Calculated properties

Crystal, Space group, System, Functional, Computed band gap [eV], measured
zincblende zinc monoselenide, -, shear strain of +3.38% between the [110] and [001] directions, HSE06, 2.32, "unstrained ZnSe (sphalerite, F-43m): band gap = 2.58 eV (at Γ)"
ordered Si0.5Ge2.5N4, #9, -, vdW-DF-cx, 2.84, -
SrAg2PbCl6, R-3, at 4.5 GPa, GW (G0W0@PBE), 4.57, -
TiCuZnAl, F-43m, on the lattice of TiPdZnAl, PBEsol, 0.00, -